Calculated properties

Mn_6 on OH-covered monoclinic HfO2(-111) (terminal OH: 2.3 nm⁻², bridging OH: 2.3 nm⁻²), lowest flat-lying form by r2SCAN+rVV10 (remark: the flat form isn't level) => shortest Mn-Mn bond length in the cluster 2.62 Å, nearest-neighbour distance to surface O 2.05 Å, net atomic charge summed over the cluster, Bader method 1.49 e, μ_spin(cluster), Hirshfeld 1.2 μ_B, adhesion energy from a single-point free-cluster reference at the supported geometry (positive if bound) 5.62 eV
a 2-atom Mn cluster on bare InP(110), lowest heaped or upright form by r2SCAN+rVV10 (remark: the heaped form may be barely stable, or a saddle) => shortest Mn-Mn bond length in the cluster 2.59 Å, nearest-neighbour distance to surface P 2.54 Å, net atomic charge summed over the cluster, Bader method 0.91 e, μ_spin(cluster), Hirshfeld 0.8 μ_B, adhesion energy from a single-point free-cluster reference at the supported geometry (positive if bound) 3.06 eV
Mn_2 on single-layer MoTe2, lowest flat-lying form by r2SCAN+rVV10 (remark: an atom lies within the surface; its magnetic state differs between methods; the flat form isn't level) => shortest Mn-Mn bond length in the cluster 2.57 Å, nearest-neighbour distance to surface Mo 2.46 Å, net atomic charge summed over the cluster, Bader method 0.98 e, μ_spin(cluster), Hirshfeld 0.6 μ_B, adhesion energy from a single-point free-cluster reference at the supported geometry (positive if bound) 2.77 eV